KCuVBr₅ (potassium copper vanadium bromide) in C2/c, No. 15
functional: r2SCAN with spin–orbit coupling
magnetic anisotropy constant: 0.065 MJ/m³
magnetic anisotropy energy: 0.090 meV per magnetic atom

YCl (yttrium chloride) in R-3m, No. 166
functional: r2SCAN+rVV10
electrons per atom (filled shells, Y 4d): 1.8
band centre from the valence band top (filled shells, Y 4d): -1.81 eV
electrons per atom (filled shells, Cl 3p): 5.4
band centre from the valence band top (filled shells, Cl 3p): -5.33 eV

NaSr₂AmTi₄O₁₂ in P-42m, No. 111
functional: r2SCAN
mean Bader basin volume (Na): 8.3 Å³
mean Bader basin volume (Sr): 15.2 Å³
mean Bader basin volume (Am): 16.9 Å³
mean Bader basin volume (Ti): 6.7 Å³
mean Bader basin volume (O): 12.5 Å³

V2Ni9Pt in P4/mmm
functional: r2SCAN
quadrupole coupling size (V): 0.095 MHz
field gradient Vzz (Pt): -3.77 ×10²¹ V/m²
field gradient's asymmetry (Pt): 0.00

Mg2AgAu4Zn in P4/mmm, 197Au Mössbauer spectrum
functional: r2SCAN
quadrupole splitting (Au): 0.43 mm/s
field gradient Vzz (Au): 3.80 ×10²¹ V/m²
field gradient's asymmetry (Au): 0.63

Ga₁₀Te₅₅S₃₅ glass
functional: r2SCAN with HSE06's shift
theoretical Tauc gap: 0.778 eV
refractive index at 1550 nm: 3.631

Bi₂In₃S₇ (bismuth indium sulfide) in Cmc2₁, No. 36
functional: r2SCAN+rVV10
rms displacement at 298 K (Bi, a): 0.134 Å
rms displacement at 298 K (Bi, b): 0.128 Å
rms displacement at 298 K (Bi, c): 0.129 Å
rms displacement at 298 K (In, a): 0.143 Å
rms displacement at 298 K (In, b): 0.128 Å
rms displacement at 298 K (In, c): 0.140 Å

Ca₄BiSe₂ (calcium bismuth selenide) in Cmcm, No. 63
functional: r2SCAN+rVV10
nearest neighbours (Ca–Se): 2.86 Å
nearest neighbours (Ca–Bi): 3.18 Å

La₃Co₂Zn₄ intermetallic in C2/m, No. 12
functional: r2SCAN
mean spins by Hirshfeld partitioning (Co): 1.45 μB

SrCaZn intermetallic in I4mm, No. 107
functional: r2SCAN
plasma frequency: 3.72 eV
rms Fermi velocity: 5.34 ×10⁵ m/s
resistivity times mean free path: 22.1 ×10⁻¹⁶ Ω m²
lowest plasma frequency: 3.56 eV
highest plasma frequency: 3.80 eV
resistivity times mean free path along best axis: 20.4 ×10⁻¹⁶ Ω m²

Ni5SbP in P4/mmm
functional: r2SCAN
bulk modulus: 193 GPa

SeS in P1, No. 1
functional: r2SCAN+rVV10
rms displacement at 298 K (Se, a): 0.145 Å
rms displacement at 298 K (Se, b): 0.156 Å
rms displacement at 298 K (Se, c): 0.109 Å
rms displacement at 298 K (S, a): 0.162 Å
rms displacement at 298 K (S, b): 0.159 Å
rms displacement at 298 K (S, c): 0.111 Å

Ba₅P₃ (barium phosphide) in C2/m, No. 12
functional: r2SCAN+rVV10
volume: 35.2 Å³ per atom

Fe₂Pt₃Cu intermetallic in P4/mmm, No. 123
functional: r2SCAN with spin–orbit coupling
orbital moments (spins along c, Fe): 0.067 μB
orbital moments (spins along c, Cu): 0.001 μB
orbital moments (spins along a, Fe): 0.060 μB
orbital moments (spins along a, Cu): -0.013 μB

LiAgPb₂Br₆ (lithium silver lead bromide) in R3, No. 146
functional: HSE06
theoretical least direct gap: 4.09 eV

Cs₃HfF₈ (cesium hafnium fluoride) in I-42m, No. 121
functional: HSE06
theoretical band gap: 0.25 eV

amorphous ZnSnO3, Mn on Sn's site, mean over sites
functional: HSE06
remark: this method failed its lab check; a learned potential made the glass
effective correlation energy U (charge -1): 1.74 eV

Ba₃Mg₂Cu₂P₄ (barium magnesium copper phosphide) in P-3m1, No. 164
functional: GW (G0W0@HSE06)
theoretical least direct gap: 1.56 eV
theoretical band gap with spin-orbit coupling: 0.99 eV
theoretical least direct gap with spin-orbit coupling: 1.54 eV

Ag₂HgGeSe₂S₂ in Fmm2, No. 42, valence-band holes
functional: HSE06 with spin–orbit coupling
highest power factor over relaxation time (300 K): 18 ×10¹⁰ W/(m K² s)
highest power factor over relaxation time (600 K): 43 ×10¹⁰ W/(m K² s)
highest power factor over relaxation time (900 K): 62 ×10¹⁰ W/(m K² s)

Sc₆VBi₂ intermetallic in P-62m, No. 189
functional: r2SCAN with spin–orbit coupling
orbital moments (spins along c, Bi): 0.006 μB
orbital moments (spins along a, Bi): 0.008 μB

Ir2In2Ga in Ibam
functional: r2SCAN
field gradient Vzz (Ir): 5.49 ×10²¹ V/m²
field gradient's asymmetry (Ir): 0.53
quadrupole coupling size (Ir): 108 MHz
highest NQR line (Ir): 56.7 MHz

LaYIr₂Al intermetallic in Imm2, No. 44
functional: r2SCAN
field gradient Vzz (Ir): -35.5 ×10²¹ V/m²
field gradient's asymmetry (Ir): 0.89
quadrupole coupling size (Ir): 700 MHz
highest NQR line (Ir): 394 MHz

NaAlW₂O₈ (sodium aluminum tungsten oxide) in C2/c, No. 15
functional: r2SCAN
rms displacement at 298 K (Na, a): 0.161 Å
rms displacement at 298 K (Na, b): 0.126 Å
rms displacement at 298 K (Na, c): 0.132 Å
rms displacement at 298 K (Al, a): 0.073 Å
rms displacement at 298 K (Al, b): 0.082 Å
rms displacement at 298 K (Al, c): 0.097 Å

La₃Ga₅O₁₂ (lanthanum gallium oxide) in Ia-3d, No. 230, at 600 K
functional: r2SCAN
frequency below which heat is carried in 100 nm grains (50%): 48 cm-1
frequency below which heat is carried in 100 nm grains (90%): 149 cm-1